Simulation summary

Calculations on Sr2Cu2MgO2Se2 (I4/mmm, no. 139) with r²SCAN yield a static dielectric constant of 15.

Calculations on KCdP (P63/mmc) with GGA-PBEsol yield a Debye temperature (elastic) of 266.3 K.